Calculated properties

| compound | symmetry | system | method | remark | result |
|---|---|---|---|---|---|
| NbZr<sub>3</sub>CN<sub>3</sub> | No. 123 | - | DFT-PBEsol | - | lowest zone-center optical phonon frequency (negative if imaginary) 175.3 1/cm |
| Nb<sub>2</sub>FePb<sub>3</sub>O<sub>9</sub> | No. 164 | - | PET-OMat-S (machine-learned potential) | - | lowest zone-center optical phonon frequency (negative if imaginary) -100.6 1/cm |
| Pd6NiBi | P4/mmm | - | PET-OMat-S (machine-learned potential) | - | lowest zone-center optical phonon frequency (negative if imaginary) 67.25 1/cm |
| GeSeS | No. 127 | - | DFT-PBEsol | - | lowest zone-center optical phonon frequency (negative if imaginary) -73.78 1/cm |
| SnU | No. 166 | +0.8% axial strain in the [0001] direction | DFT-r2SCAN | doubtful | lowest zone-center optical phonon frequency (negative if imaginary) 52.70 1/cm |
| Cr3Ni2 | P4/mmm | - | MEAM (force field) | - | lowest zone-center optical phonon frequency (negative if imaginary) 97.02 1/cm |
| LiSrSb | No. 194 | - | optPBE-vdW | - | lowest zone-center optical phonon frequency (negative if imaginary) 76.28 1/cm |
| SnCa<sub>3</sub>O<sub>5</sub> | No. 140 | - | rigid-ion Morse (force field) | - | lowest zone-center optical phonon frequency (negative if imaginary) -171.4 1/cm |
| YRu2GeP | I4mm | - | DFT-HSE06 | - | lowest zone-center optical phonon frequency (negative if imaginary) 136.0 1/cm |
| Ni<sub>4</sub>PtCo<sub>2</sub>Mn | No. 123 | - | DFT (LDA) | - | lowest zone-center optical phonon frequency (negative if imaginary) 126.0 1/cm |
| PtPd2In | P4/mmm | - | optB88-vdW | - | lowest zone-center optical phonon frequency (negative if imaginary) 98.20 1/cm |
| MgW5Se8 | F-43m | - | PET-OMat-S (machine-learned potential) | - | lowest zone-center optical phonon frequency (negative if imaginary) 62.81 1/cm |
| Co2PdSi2 | P4/mbm | - | DFT-PBEsol | - | lowest zone-center optical phonon frequency (negative if imaginary) 25.63 1/cm |
| Ba2TiTaO6 | Fm-3m | - | DFT-PBEsol | - | lowest zone-center optical phonon frequency (negative if imaginary) 123.1 1/cm; reflectance R at λ = 589 nm 7.488 %; refractive index at 589 nm 1.748; extinction coefficient at 589 nm 0.077; refractive index at 193 nm 2.052; extinction coefficient at 193 nm 0.919 |
| C<sub>22</sub>H<sub>14</sub>N<sub>2</sub> | No. 14 | at 2 gigapascals | r2SCAN+D3(BJ) | - | lowest zone-center optical phonon frequency (negative if imaginary) 50.46 1/cm |
| V3Hf4Ga | Pmmm | - | DFT-r2SCAN | doubtful | lowest zone-center optical phonon frequency (negative if imaginary) 47.03 1/cm |